Computed values

Task: estimate the ωB97X-D3(BJ) result for gaseous SiCl3(O2CH)⁺ (doublet, cation of: trichloro(formato)silane).
Answer: shortest central atom–ligand distance d(Si–Cl) 1.969 angstrom, longest centre–ligand distance r_max(Si–Cl) 2.067 angstrom, shortest central atom–ligand distance d(Si–O) 1.718 angstrom, longest centre–ligand distance r_max(Si–O) 3.023 angstrom, narrowest Cl–Si–Cl angle 112 ° and maximum Cl–Si–Cl valence angle 117 °

Q: What does ωB97X-D3(BJ) give for gaseous SiCl4(PMe3)⁻ (doublet, anion of: tetrachloro(trimethylphosphine)silicon)?
A: The shortest central atom–ligand distance d(Si–Cl) is 2.144 angstrom, the longest centre–ligand distance r_max(Si–Cl) is 2.321 angstrom, the r(Si-P) is 2.480 angstrom, the narrowest Cl–Si–Cl angle is 95 °, the maximum Cl–Si–Cl valence angle is 164 ° and the narrowest Cl–Si–P angle is 83 °.

Q: What does ωB97X-D3(BJ) give for gaseous SiCl3(SH)⁺ (doublet, cation of: trichloro(sulfanyl)silane)?
A: The shortest central atom–ligand distance d(Si–Cl) is 1.977 angstrom, the longest centre–ligand distance r_max(Si–Cl) is 1.985 angstrom, the r(Si-S) is 2.268 angstrom, the ∠Cl–Si–Cl is 116 °, the narrowest Cl–Si–S angle is 101 ° and the ∠(Cl–Si–S)_max is 104 °.

Q: What does ωB97X-D3(BJ) give for gaseous SiCl2(NH3)⁻ (doublet, in loosely held pieces, anion of: amminedichlorosilicon)?
A: The minimum internuclear distance r_min(Si–Cl) is 2.212 angstrom and the r(Si-N) is 3.762 angstrom.

Q: What does PBE0-D3(BJ) give for gaseous SiCl4(NCMe) (NCMe: acetonitrile)?
A: The minimum Si-Cl distance from the central atom to a ligand is 2.011 angstrom, the r_max(Si–Cl), central atom to ligand is 2.024 angstrom, the R(Si-N), central atom-ligand is 3.934 angstrom, the intrinsic atomic orbital charge on the central Si is 1.13 e and the net atomic charge of the central silicon atom by Bader partitioning is 2.96 e.